Relaxed structures from a DFT study of the reaction Zn-O + NH3 → Zn-NH2 + H-O of one molecule with one Zn-O bond in amorphous InGaZnO4

They can include metastable forms, forms that only their symmetry keeps from distorting, and reference structures, such as a clean host or a free molecule. Many lattices were held, and may come from another functional. Learned potentials proposed many of the starting structures, and made any amorphous part.

A cell of the film with the gas or its products, at a minimum along the reaction's path (15 Ga, 3 H, 15 In, 1 N, 60 O and 15 Zn atoms), relaxed in r2SCAN+rVV10:
109
Lattice="11.1948 -0.2622 -0.1347 -0.2633 10.8024 -0.077 -0.1299 -0.0784 10.6733" pbc="T T T"
O 1.866 1.189 0.038
O 1.217 4.188 0.037
O 5.042 0.639 0.072
O 10.271 1.866 0.19
O 7.915 10.166 0.19
O 7.199 2.718 0.367
O 3.928 3.119 0.356
O 3.809 6.475 0.401
Zn 8.511 1.254 0.748
Ga 3.201 8.216 0.723
Zn 6.274 9.107 0.71
Ga 5.574 6.164 0.783
Zn 8.351 6.335 0.783
Zn 2.805 4.859 0.905
Ga 0.121 7.458 0.95
Zn 0.22 0.752 1.136
O 9.585 7.793 1.057
In 10.647 3.877 1.151
In 3.461 1.221 1.394
O 6.747 7.371 1.712
O 4.595 8.95 1.676
O 5.641 4.697 1.835
O 1.69 8.067 1.752
Ga 7.218 3.59 2.044
O 8.661 4.757 1.954
H 8.09 9.611 2.109
O -0.028 6.034 2.259
O 8.675 1.872 2.661
O 0.431 2.968 2.739
O 10.99 -0.255 2.811
O 2.894 10.628 2.825
O 2.721 5.041 2.899
H 8.379 0.188 3.071
N 8.064 9.949 3.078
O 3.383 2.468 3.279
O 6.261 2.793 3.424
Zn 10.467 1.466 3.531
Zn 9.661 5.684 3.509
In 1.614 6.826 3.528
Ga 4.26 9.235 3.48
H 7.162 9.703 3.499
Ga 6.933 7.191 3.563
Zn 1.211 10.079 3.556
Ga 1.866 3.55 3.682
In 4.781 4.288 3.718
O 8.732 7.372 3.93
Ga 9.677 9.061 3.91
O 0.213 8.526 4.153
O 5.24 -0.048 4.426
O 6.336 5.676 4.391
O 5.765 8.351 4.406
Ga 3.826 1.104 4.521
O 3.102 8.068 4.457
In 7.896 2.353 4.644
O 8.996 4.36 4.817
O 0.672 5.971 5.192
O 2.26 0.177 5.341
O 9.959 1.802 5.358
O 1.311 3.298 5.433
O 3.753 4.956 5.458
O 9.602 9.693 5.683
Zn 10.533 3.663 5.751
O 7.675 0.688 5.973
In 4.347 7.034 5.996
Zn 0.193 7.751 5.968
In 6.024 9.917 5.993
O 4.071 2.105 6.052
In 7.518 5.283 6.07
O 6.682 3.255 6.212
Ga 2.49 9.711 6.535
In 1.814 5.002 6.729
O 9.799 6.957 6.714
Ga 9.597 0.567 6.786
In 2.086 1.851 6.823
O 4.192 9.072 6.855
O 7.098 8.429 7.002
In 4.751 3.885 7.085
Ga 8.951 8.53 7.106
O 5.644 5.912 7.21
O 2.756 6.661 7.424
O 1.024 8.935 7.365
Ga 7.003 1.871 7.472
O -0.091 4.493 7.685
O 0.275 1.362 7.926
O 8.781 1.963 7.993
O 2.78 3.512 8.042
O 8.128 5.137 7.961
O 2.892 0.238 8.056
O 6.163 0.277 8.058
O 9.103 10.086 8.196
In 9.972 5.894 8.549
Zn 6.683 6.984 8.565
O 5.901 2.993 8.697
Zn 1.804 7.547 8.753
Zn 7.214 9.874 8.79
In 10.472 2.715 8.958
In 4.284 10.053 8.958
In 0.849 10.494 9.032
O 8.654 7.648 9.095
Zn 7.548 4.092 9.481
O 5.765 8.627 9.528
Zn 2.223 2.855 9.788
O 2.633 9.001 9.838
O 0.341 6.977 9.854
O 9.499 4.369 10.041
O 6.728 5.77 10.197
Ga 5.368 2.317 10.328
Ga 9.216 8.937 10.285
O -0.281 9.83 10.598

A cell of the film with the gas or its products, at a minimum along the reaction's path (15 Ga, 3 H, 15 In, 1 N, 60 O and 15 Zn atoms), relaxed in r2SCAN+rVV10:
109
Lattice="11.1948 -0.2622 -0.1347 -0.2633 10.8024 -0.077 -0.1299 -0.0784 10.6733" pbc="T T T"
O -0.118 9.899 -0.06
O 4.999 0.629 0.11
O 10.263 1.895 0.139
O 1.185 4.109 0.052
O 7.893 10.199 0.227
Zn 8.471 1.313 0.394
O 7.134 2.755 0.351
O 3.874 3.106 0.375
O 3.764 6.449 0.413
Ga 3.195 8.204 0.75
Ga 5.539 6.185 0.817
Zn 8.351 6.379 0.799
Zn 6.34 9.093 0.785
Zn 2.782 4.82 0.907
Ga 0.097 7.56 0.936
Zn 0.292 0.839 0.965
In 10.602 3.946 1.115
O 9.553 7.868 1.058
In 3.341 1.166 1.396
O 4.645 8.825 1.688
O 6.773 7.331 1.758
O 1.673 8.124 1.776
O 5.548 4.698 1.859
Ga 7.135 3.647 2.039
O 8.605 4.771 1.956
O -0.074 6.117 2.203
H 8.793 9.868 2.193
O 8.479 1.875 2.523
H 7.777 1.202 2.584
O 0.778 0.803 2.771
O 3.039 10.545 2.832
O 2.588 4.914 2.887
O -0.106 3.355 3.075
O 3.281 2.413 3.247
N 8.945 10.156 3.162
O 6.248 2.784 3.446
Zn 10.35 1.169 3.454
Zn 9.731 5.539 3.546
In 1.599 6.767 3.481
Ga 4.319 9.189 3.486
Zn 1.249 10.045 3.502
Ga 1.648 3.37 3.577
Ga 6.899 7.125 3.596
H 8.019 10.339 3.563
In 4.649 4.207 3.715
O 8.678 7.173 4.107
O 0.239 8.563 4.207
Ga 9.642 8.766 4.229
O 6.237 5.615 4.403
O 3.123 7.979 4.394
O 5.299 -0.081 4.451
Ga 3.835 1.034 4.474
O 5.773 8.291 4.467
In 7.863 2.376 4.731
O 8.932 4.3 4.863
O 0.575 5.924 5.108
O 2.308 0.107 5.332
O 9.891 1.695 5.302
O 1.297 3.206 5.409
O 3.696 4.932 5.457
Zn 10.551 3.538 5.618
O 9.565 9.609 5.885
O 7.652 0.662 6.021
O 4.072 2.102 5.975
In 4.313 6.99 5.96
Zn 0.342 7.664 6.045
In 6.043 9.853 6.008
In 7.464 5.287 6.065
O 6.667 3.24 6.275
In 1.769 4.94 6.635
Ga 2.537 9.69 6.551
Ga 9.574 0.533 6.83
In 2.098 1.793 6.776
O 9.902 6.964 6.774
O 4.211 9.004 6.876
In 4.719 3.856 7.066
O 7.111 8.394 7.084
O 5.564 5.885 7.232
O 2.579 6.69 7.283
Ga 8.97 8.458 7.293
O 1.047 8.953 7.385
Ga 6.962 1.833 7.516
O -0.131 4.444 7.614
O 0.236 1.312 7.868
O 2.928 0.227 8.038
O 2.749 3.495 7.986
O 8.065 5.224 7.966
O 6.132 0.242 8.09
O 8.744 1.924 8.052
O 9.076 10.071 8.361
In 9.983 5.846 8.547
Zn 6.642 6.942 8.582
O 5.842 2.968 8.707
Zn 1.804 7.507 8.767
Zn 7.15 9.811 8.809
In 10.496 2.711 8.908
In 4.27 10.03 9.009
In 0.845 10.457 8.977
O 8.682 7.615 9.143
Zn 7.487 4.117 9.455
O 5.747 8.591 9.6
Zn 2.243 2.863 9.726
O 2.626 8.962 9.848
O 0.344 6.948 9.875
O 9.456 4.341 9.996
O 6.696 5.771 10.237
Ga 5.296 2.304 10.342
Ga 9.21 9.003 10.261
O 1.792 1.111 10.524

A cell of the film after the reaction (15 Ga, 3 H, 15 In, 1 N, 60 O and 15 Zn atoms), relaxed in r2SCAN+rVV10:
109
Lattice="11.1948 -0.2622 -0.1347 -0.2633 10.8024 -0.077 -0.1299 -0.0784 10.6733" pbc="T T T"
O 1.23 4.118 -0.023
O -0.099 9.997 0.047
O 5.098 0.626 0.112
O 10.274 1.945 0.193
O 7.905 10.253 0.229
O 7.195 2.782 0.423
O 3.954 3.106 0.352
O 3.764 6.473 0.389
Zn 8.51 1.324 0.732
Ga 3.2 8.223 0.742
Ga 5.549 6.261 0.791
Zn 8.375 6.448 0.829
Zn 6.374 9.152 0.798
Zn 2.825 4.808 0.895
Ga 0.111 7.661 0.901
In 10.665 4.076 1.015
Zn 0.355 0.966 1.061
O 9.558 7.947 1.052
In 3.489 1.159 1.407
O 4.66 8.868 1.655
O 6.788 7.374 1.775
O 1.685 8.179 1.768
O 5.508 4.794 1.865
Ga 7.097 3.78 2.032
O 8.611 4.834 1.959
O -0.064 6.2 2.111
H 9.044 9.471 2.175
O 8.795 1.93 2.683
H 9.58 2.571 2.733
O 2.518 4.791 2.847
O 3.015 10.526 2.829
O 0.812 1.062 2.936
O 10.972 3.331 2.922
N 8.976 9.882 3.111
O 3.302 2.369 3.244
H 7.992 10.103 3.282
O 6.241 2.802 3.36
In 1.609 6.707 3.405
Ga 1.511 3.126 3.492
Ga 4.334 9.167 3.466
Zn 1.252 10.097 3.538
Zn 10.275 0.721 3.644
Zn 9.873 5.381 3.605
Ga 6.908 7.078 3.603
In 4.568 4.188 3.68
O 8.672 7.013 4.186
O 0.277 8.589 4.236
O 3.183 7.871 4.279
Ga 9.642 8.589 4.346
O 6.161 5.605 4.417
O 5.287 -0.106 4.458
Ga 3.842 1.02 4.5
O 5.815 8.296 4.454
In 7.807 2.266 4.644
O 8.9 4.168 4.869
O 0.496 5.9 4.995
O 9.933 1.569 5.324
O 2.322 0.1 5.361
O 1.256 3.129 5.358
O 3.655 4.915 5.451
Zn 10.497 3.406 5.658
In 4.292 6.967 5.908
O 9.534 9.589 5.901
O 7.641 0.641 6.004
O 4.062 2.098 5.987
In 7.458 5.222 6.01
In 6.059 9.818 6.01
Zn 0.513 7.637 6.067
O 6.634 3.205 6.23
In 1.722 4.903 6.516
Ga 2.545 9.742 6.633
In 2.092 1.805 6.79
O 10.024 7.013 6.77
Ga 9.575 0.505 6.864
O 4.199 8.98 6.868
In 4.717 3.852 7.063
O 2.339 6.793 7.068
O 7.145 8.399 7.118
O 5.492 5.889 7.249
Ga 9.015 8.447 7.336
Ga 6.982 1.835 7.49
O 1.028 9.065 7.453
O -0.137 4.413 7.581
O 0.284 1.322 7.936
O 8.044 5.32 7.919
O 8.776 1.95 7.979
O 2.745 3.54 7.961
O 6.15 0.245 8.075
O 2.986 0.287 8.093
O 9.107 10.095 8.386
In 10.014 5.852 8.5
Zn 6.659 6.948 8.546
O 5.916 2.989 8.714
Zn 1.788 7.54 8.72
Zn 7.174 9.85 8.834
In 10.503 2.689 8.923
In 4.317 10.028 9.02
In 0.902 10.498 9.071
O 8.763 7.648 9.153
Zn 7.505 4.167 9.43
O 5.784 8.598 9.613
Zn 2.318 2.855 9.713
O 2.649 8.966 9.824
O 9.461 4.359 9.924
O 0.358 6.983 9.858
O 6.729 5.811 10.242
Ga 9.238 9.086 10.254
Ga 5.397 2.308 10.352
O 1.857 1.136 10.619

A cell of the film after the gas was taken out (15 Ga, 15 In, 60 O and 15 Zn atoms), relaxed in r2SCAN+rVV10:
105
Lattice="11.1948 -0.2622 -0.1347 -0.2633 10.8024 -0.077 -0.1299 -0.0784 10.6733" pbc="T T T"
O 1.162 4.155 0.046
O -0.178 10.016 -0.021
O 5.061 0.671 0.09
O 1.884 1.211 0.076
O 10.185 1.873 0.19
O 7.97 10.14 0.257
O 7.206 2.721 0.397
O 3.919 3.147 0.365
O 3.824 6.453 0.405
Ga 3.233 8.205 0.732
Ga 5.597 6.149 0.781
Zn 8.382 6.242 0.792
Zn 6.389 9.066 0.769
Zn 8.462 1.197 0.865
Zn 2.771 4.858 0.875
Ga 0.194 7.285 0.922
O 9.677 7.651 1.031
Zn 0.218 0.86 1.168
In 10.591 3.805 1.173
In 3.489 1.218 1.416
O 4.644 8.987 1.596
O 6.814 7.32 1.679
O 1.708 8.007 1.732
O 5.687 4.717 1.874
O 8.714 4.73 2.017
Ga 7.253 3.571 2.084
O 0.059 5.917 2.237
O 0.441 2.689 2.645
O 8.622 1.94 2.685
O 10.594 10.365 2.839
O 2.908 10.579 2.793
O 2.688 4.939 2.877
O 3.38 2.43 3.292
Ga 4.411 9.288 3.42
Zn 10.332 1.34 3.535
O 6.211 2.86 3.47
In 1.703 6.776 3.518
Ga 7.034 7.313 3.532
Zn 1.254 10.091 3.542
Ga 1.803 3.437 3.622
Zn 9.819 5.651 3.615
In 4.736 4.354 3.71
O 8.867 7.405 3.81
Ga 9.916 8.937 3.985
O 6.152 8.78 4.074
O 3.417 7.865 4.236
O 0.469 8.486 4.3
O 6.144 5.977 4.491
O 5.123 -0.036 4.583
Ga 3.783 1.141 4.595
In 7.82 2.346 4.66
O 8.856 4.399 4.846
O 0.505 5.832 5.01
O 9.909 1.816 5.348
O 2.231 0.194 5.369
O 1.244 3.223 5.378
O 3.675 4.928 5.469
O 9.484 9.705 5.599
Zn 10.406 3.676 5.754
O 7.623 0.718 5.989
In 4.282 6.983 5.99
In 6.114 9.834 5.954
O 3.998 2.136 6.124
In 7.365 5.335 6.07
Zn 0.466 7.643 6.1
O 6.607 3.286 6.235
In 1.719 4.934 6.62
Ga 2.528 9.82 6.627
Ga 9.505 0.593 6.747
O 9.968 7.031 6.733
O 7.127 8.186 6.82
O 4.187 9.025 6.833
In 2.023 1.87 6.858
O 2.317 6.85 7.044
In 4.681 3.874 7.138
Ga 8.955 8.519 7.085
O 5.452 5.896 7.336
O 1.009 9.12 7.447
Ga 6.947 1.872 7.48
O -0.154 4.495 7.652
O 8.061 5.28 7.936
O 0.272 1.407 7.989
O 8.737 2.045 7.962
O 6.196 0.234 8.059
O 2.959 0.316 8.129
O 2.699 3.594 8.055
O 9.033 10.136 8.084
In 9.959 5.925 8.528
Zn 6.703 7.002 8.561
O 5.886 2.99 8.72
Zn 1.787 7.624 8.704
Zn 7.283 9.96 8.908
In 10.435 2.734 8.965
In 4.341 10.055 9.002
O 8.706 7.741 9.071
In 0.861 10.547 9.089
Zn 7.539 4.102 9.426
O 5.859 8.654 9.528
Zn 2.209 2.854 9.798
O 0.391 6.935 9.809
O 2.685 8.966 9.823
O 9.467 4.411 10.026
O 6.74 5.756 10.187
Ga 5.375 2.353 10.373
Ga 9.261 8.883 10.412

A cell of the film with the gas or its products, at a minimum along the reaction's path (15 Ga, 3 H, 15 In, 1 N, 60 O and 15 Zn atoms), relaxed in r2SCAN+rVV10:
109
Lattice="11.1948 -0.2622 -0.1347 -0.2633 10.8024 -0.077 -0.1299 -0.0784 10.6733" pbc="T T T"
O 1.218 4.029 0.032
O 8.035 10.339 0.027
O 5.156 0.569 0.063
O 10.316 1.881 0.116
O 3.771 6.342 0.146
O -0.02 10.006 0.064
O 9.54 7.615 0.196
O 7.175 2.837 0.312
O 3.977 3.047 0.33
Zn 8.504 1.401 0.61
Ga 0.128 7.375 0.608
Ga 3.156 8.069 0.588
Ga 9.505 9.413 0.624
Zn 2.858 4.768 0.814
Zn 8.314 6.301 0.803
Ga 5.523 6.414 0.831
Zn 0.516 1.007 0.946
Zn 6.341 9.315 0.862
In 10.581 3.906 1.031
In 3.503 1.095 1.331
O 1.622 7.946 1.544
O 4.646 8.369 1.617
O 6.951 7.406 1.735
O 8.621 4.75 1.911
O 5.588 4.873 1.852
Ga 7.116 3.684 2.002
O -0.161 6.13 1.994
H 7.417 0.539 2.415
O 9.655 9.881 2.422
O 8.56 1.898 2.531
O 3.014 10.284 2.53
N 6.757 10.402 2.516
O 0.98 1.173 2.819
O 2.557 4.734 2.78
O 11.037 3.277 2.968
H 7.551 9.932 2.956
Zn 10.285 1.249 3.196
O 3.416 2.287 3.208
H 6.045 10.559 3.248
In 1.559 6.644 3.277
O 6.182 2.797 3.35
Ga 1.613 3.068 3.414
Ga 4.243 9.011 3.356
Zn 1.283 10.181 3.434
Zn 9.824 5.394 3.54
In 4.607 4.221 3.593
Ga 6.974 7.093 3.556
Ga 9.811 8.71 3.835
O 8.804 7.155 3.895
O 0.425 8.571 4.113
O 3.171 7.715 4.186
O 6.244 5.643 4.433
O 5.809 8.256 4.415
O 4.828 10.525 4.41
Ga 3.899 1.069 4.54
In 7.853 2.31 4.544
O 8.908 4.24 4.87
O 0.475 5.851 4.908
O 9.919 1.571 5.13
O 2.368 0.101 5.264
O 1.367 3.062 5.296
Zn 10.586 3.391 5.417
O 3.72 4.829 5.39
O 9.348 9.594 5.382
In 4.339 6.897 5.791
O 7.571 0.627 5.861
Zn 0.532 7.614 5.926
In 6.072 9.741 5.989
O 4.159 2.007 6.081
In 7.454 5.204 6.073
O 6.694 3.203 6.204
In 1.761 4.851 6.416
Ga 2.604 9.72 6.535
Ga 9.503 0.463 6.596
O 10.057 7.006 6.74
In 2.137 1.766 6.796
Ga 9.028 8.472 6.833
O 4.231 8.892 6.83
O 2.37 6.749 6.892
In 4.737 3.815 7.041
O 7.201 8.263 7.101
O 5.478 5.846 7.224
O 1.055 9.034 7.297
Ga 6.983 1.765 7.413
O -0.118 4.308 7.446
O 0.343 1.295 7.865
O 8.795 1.835 7.855
O 2.76 3.542 7.927
O 6.292 0.12 8.042
O 3.021 0.198 8.024
O 8.056 5.524 7.984
O 9.245 9.941 7.967
In 10.121 5.673 8.333
Zn 6.458 6.957 8.546
Zn 1.915 7.519 8.543
O 5.938 2.927 8.64
In 10.494 2.581 8.816
Zn 7.453 9.797 8.834
In 4.394 9.984 8.956
In 0.822 10.409 8.955
Zn 7.478 4.217 9.423
O 0.466 6.815 9.577
O 5.902 8.622 9.647
Zn 2.307 2.849 9.671
O 2.7 8.897 9.703
O 9.482 4.261 9.826
O 6.647 5.845 10.2
Ga 5.396 2.267 10.281
O 1.945 1.072 10.446

A cell of the film with the gas or its products, at a minimum along the reaction's path (15 Ga, 3 H, 15 In, 1 N, 60 O and 15 Zn atoms), relaxed in r2SCAN+rVV10:
109
Lattice="11.1948 -0.2622 -0.1347 -0.2633 10.8024 -0.077 -0.1299 -0.0784 10.6733" pbc="T T T"
O 8.083 10.151 -0.149
O 4.859 0.654 -0.046
O 1.113 4.013 0.006
O 9.568 7.395 0.014
O -0.039 9.855 0.033
O 3.708 6.348 0.067
O 10.046 1.848 0.243
O 3.851 3.095 0.344
O 7.089 2.761 0.388
Ga 9.465 9.191 0.504
Ga 0.17 7.322 0.624
Ga 3.144 8.075 0.585
Zn 2.783 4.8 0.767
Zn 8.308 6.186 0.76
Ga 5.459 6.464 0.815
Zn 6.407 9.198 0.808
Zn 0.227 0.894 0.92
Zn 8.155 1.099 0.9
In 10.532 3.847 1.075
In 3.215 1.138 1.311
O 1.617 8.004 1.581
O 7.019 7.371 1.712
O 4.64 8.202 1.652
Ga 7.003 3.808 1.923
O 5.505 4.923 1.856
N 6.698 0 1.966
H 5.812 0.493 1.966
O 8.627 4.663 1.97
O -0.136 6.101 2.04
O 9.4 9.582 2.303
O 3.154 10.343 2.555
O 1.026 0.873 2.662
O 2.655 4.92 2.777
H 8.893 0.327 2.887
O 8.915 1.318 2.851
H 6.92 -0.108 2.954
O 0.02 3.471 3.067
O 3.379 2.373 3.222
O 6.338 2.839 3.343
In 1.598 6.747 3.333
Ga 4.405 9.077 3.34
Zn 1.385 10.008 3.368
Zn 10.795 1.354 3.548
Ga 7.021 7.093 3.539
Ga 1.781 3.426 3.55
Zn 9.88 5.4 3.593
In 4.697 4.227 3.656
Ga 9.78 8.661 3.811
O 8.815 7.076 4.013
O 0.404 8.518 4.117
O 3.208 7.867 4.233
O 6.275 5.643 4.422
O 5.894 8.279 4.402
O 4.95 10.597 4.394
Ga 3.896 1.031 4.47
In 7.929 2.252 4.58
O 8.953 4.198 4.877
O 0.528 5.834 4.94
O 2.372 0.087 5.224
O 10.043 1.639 5.293
O 9.412 9.609 5.346
O 1.364 3.137 5.359
O 3.713 4.846 5.39
Zn 10.552 3.462 5.696
In 4.341 6.929 5.793
O 7.678 0.627 5.931
O 4.142 2.031 6.002
Zn 0.513 7.594 5.961
In 6.104 9.783 5.972
In 7.487 5.194 6.067
O 6.723 3.185 6.221
In 1.776 4.878 6.544
Ga 2.606 9.709 6.501
Ga 9.624 0.5 6.707
In 2.151 1.755 6.775
O 10.052 6.978 6.787
Ga 9.082 8.491 6.789
O 4.255 8.922 6.821
O 2.423 6.766 6.923
In 4.757 3.797 7.023
O 7.251 8.338 7.147
O 5.502 5.845 7.183
O 1.062 9.011 7.272
Ga 7.02 1.759 7.459
O -0.098 4.359 7.604
O 0.316 1.346 7.861
O 8.817 1.871 7.914
O 2.793 3.523 7.937
O 6.292 0.118 8.047
O 2.97 0.19 7.997
O 8.039 5.521 7.997
O 9.386 9.92 7.96
In 10.087 5.737 8.466
Zn 6.429 6.922 8.558
Zn 1.96 7.533 8.572
O 5.924 2.932 8.668
Zn 7.452 9.727 8.731
In 4.368 9.991 8.946
In 0.735 10.392 8.914
In 10.468 2.576 8.972
Zn 7.449 4.166 9.403
Zn 2.232 2.843 9.646
O 0.568 6.745 9.614
O 5.786 8.524 9.637
O 2.668 8.938 9.729
O 9.412 4.288 9.897
O 6.59 5.775 10.225
Ga 5.283 2.299 10.302
O 1.697 1.116 10.41

A cell of the film after the reaction (15 Ga, 3 H, 15 In, 1 N, 60 O and 15 Zn atoms), relaxed in r2SCAN+rVV10:
109
Lattice="11.1948 -0.2622 -0.1347 -0.2633 10.8024 -0.077 -0.1299 -0.0784 10.6733" pbc="T T T"
O 8.088 10.242 -0.139
O 5.084 0.585 -0.034
O 1.135 3.955 -0.021
O 3.675 6.362 0.071
O 9.537 7.544 0.077
O -0.008 9.989 0.079
O 10.087 1.856 0.241
O 3.945 3.067 0.294
O 7.123 2.807 0.374
Ga 9.5 9.341 0.525
Ga 0.121 7.345 0.558
Ga 3.101 8.093 0.568
Zn 2.797 4.754 0.738
Zn 8.303 6.295 0.791
Ga 5.447 6.538 0.776
Zn 6.372 9.342 0.814
Zn 0.393 1.05 0.939
Zn 8.223 1.181 0.997
In 10.525 3.917 0.973
In 3.5 1.101 1.32
O 1.575 7.967 1.533
O 4.643 8.305 1.555
O 6.978 7.435 1.712
O 11.003 5.859 1.806
Ga 6.918 3.887 1.887
O 8.553 4.72 1.916
O 5.423 5.018 1.852
N 6.982 -0.01 2.155
O 9.583 9.678 2.382
O 3.035 10.242 2.471
H 6.202 0.467 2.602
O 2.454 4.671 2.719
O 0.887 1.136 2.837
O 8.932 1.878 2.837
H 9.709 2.56 2.892
H 7.273 10.424 2.856
O 10.936 3.375 2.956
O 3.349 2.25 3.2
O 6.133 2.838 3.209
In 1.547 6.627 3.237
Ga 4.319 9.02 3.3
Ga 1.478 2.997 3.403
Zn 1.327 10.107 3.386
Zn 10.279 0.535 3.498
Ga 6.965 7.018 3.51
In 4.477 4.199 3.554
Zn 9.899 5.211 3.598
Ga 9.751 8.477 3.785
O 8.789 6.922 3.9
O 3.188 7.718 4.106
O 0.394 8.555 4.104
O 4.885 10.547 4.326
O 6.251 5.559 4.385
O 5.827 8.211 4.376
Ga 3.89 1.033 4.526
In 7.683 2.335 4.492
O 8.914 4.07 4.944
O 0.476 5.872 4.882
O 2.365 0.07 5.232
O 9.089 9.447 5.215
O 10.254 1.278 5.261
O 1.33 3.058 5.282
O 3.67 4.839 5.358
Zn 10.508 3.157 5.604
In 4.298 6.898 5.749
O 7.579 0.667 5.78
Zn 0.548 7.618 5.923
In 6.089 9.732 5.894
O 4.126 2.011 6.043
In 7.44 5.178 6.044
O 6.617 3.19 6.18
In 1.696 4.844 6.391
Ga 2.596 9.714 6.522
Ga 9.386 0.384 6.57
O 10.057 6.972 6.708
In 2.108 1.759 6.775
Ga 8.994 8.41 6.757
O 4.233 8.89 6.768
O 2.347 6.742 6.861
In 4.686 3.825 7.022
O 7.173 8.286 7.127
O 5.454 5.844 7.175
O 1.051 9.04 7.293
Ga 6.96 1.774 7.405
O -0.147 4.256 7.473
O 8.789 1.836 7.773
O 9.283 9.903 7.849
O 2.744 3.553 7.903
O 6.307 0.094 7.953
O 3.049 0.2 7.996
O 8.022 5.533 7.956
O 0.501 1.388 8.107
In 10.101 5.644 8.311
Zn 6.414 6.925 8.531
Zn 1.924 7.491 8.53
O 5.944 2.937 8.63
Zn 7.443 9.727 8.746
In 10.41 2.508 8.913
In 4.405 9.967 8.906
In 0.904 10.393 9.009
Zn 7.441 4.21 9.408
O 0.479 6.759 9.54
Zn 2.242 2.78 9.618
O 5.825 8.56 9.638
O 2.666 8.918 9.675
O 9.417 4.255 9.794
O 6.593 5.819 10.214
Ga 5.368 2.275 10.261
O 1.901 1.066 10.536

A cell of the film with the gas or its products, at a minimum along the reaction's path (15 Ga, 3 H, 15 In, 1 N, 60 O and 15 Zn atoms), relaxed in r2SCAN+rVV10:
109
Lattice="10.7623 0.0658 0.0979 0.0632 10.8061 0.1781 0.0955 0.1814 10.9394" pbc="T T T"
N 4.593 2.124 0.119
In 1.662 4.558 0.146
In 10.067 1.956 0.207
H 3.937 2.905 0.178
O 7.676 8.383 0.317
H 5.576 2.406 0.445
O 2.779 10.61 0.371
O 8.674 0.326 0.624
In 6.587 4.756 0.561
O 2.037 2.552 0.707
O 6.93 2.648 0.714
O 0.348 6.096 1.047
O 0.105 8.779 0.973
Ga 4.083 0.566 1.125
In 3.809 6.84 1.064
Ga 9.499 5.21 1.343
O 10.243 3.529 1.545
O 5.734 10.545 1.547
O 3.044 4.913 1.756
O 5.816 6.365 1.832
O 0.137 0.803 1.889
Zn 7.406 7.546 2.012
In 1.572 10.012 1.993
O 2.657 8.173 2.233
Zn 3.222 2.983 2.464
O 7.737 4.28 2.478
Ga 6.883 2.629 2.581
O 3.346 1.013 2.73
O 8.948 6.498 2.66
Zn 10.713 7.534 2.737
In 9.138 10.674 2.83
O 5.207 3.268 3.19
O 7.604 9.109 3.22
In 0.076 2.49 3.265
Zn 5.384 5.349 3.427
O 7.363 1.091 3.452
Zn 2.083 5.215 3.496
Zn 6.124 10.343 3.457
O 1.889 3.285 3.951
Ga 8.414 5.244 3.999
O 10.06 9.044 4.017
Zn 2.803 7.91 4.121
O 3.763 5.984 4.152
O 0.975 6.642 4.164
O 1.733 10.01 4.223
Ga 3.237 0.135 4.37
O 9.939 0.964 4.447
O 9.833 4.151 4.399
O 4.668 9.727 4.445
O 6.758 5.038 4.878
Ga 8.256 8.567 4.907
Zn 5.568 3.33 5.163
O 8.906 6.793 5.344
Ga 0.105 10.124 5.273
Zn 8.115 1.104 5.419
O 6.55 7.98 5.59
O 3.486 1.158 5.813
Zn 2.487 2.794 5.815
Ga 10.739 6.764 5.81
O 3.429 7.947 5.912
Zn 3.856 5.808 6.024
O 8.717 9.934 6.121
O 6.618 2.17 6.236
Ga 5.032 8.925 6.165
Zn 10.053 3.854 6.252
O 4.115 3.771 6.367
In 7.128 6.252 6.606
O 0.564 8.166 6.638
O 9.031 2.295 6.748
O 6.029 10.353 6.86
O 0.958 2.976 6.992
O 0.613 10.66 6.977
O 10.6 5.509 7.156
In 4.984 1.242 7.346
O 2.552 5.695 7.54
O 5.238 6.046 7.475
O 8.018 4.794 7.804
In 2.507 7.724 7.781
Ga 7.634 2.978 7.858
In 10.421 1.431 8.004
In 7.649 9.687 7.992
Ga 1.302 4.451 8.101
O 4.379 8.699 8.153
Ga 10.872 9.265 8.263
O 7.548 7.584 8.363
In 4.509 4.339 8.462
O 5.942 2.776 8.696
O 3.587 0.921 8.84
In 9.352 5.951 8.992
O 9.451 10.268 8.961
O 2.713 3.616 9.234
In 5.603 7.311 9.176
O 1.694 9.037 9.229
O 8.815 2.385 9.351
O 10.323 7.741 9.469
O 0.21 4.601 9.599
Zn 3.52 9.86 9.597
O 6.606 10.731 9.621
O 0.683 1.274 9.669
Ga 2.396 1.81 9.977
H 4.855 2.082 10.063
O 5.167 5.504 10.222
Zn 7.448 1.396 10.317
O 2.521 6.728 10.371
Ga 0.939 7.696 10.661
O 4.862 8.538 10.771
Zn 9.385 9.57 10.843
O 8.474 5.635 10.856
Ga 6.329 9.644 11.092
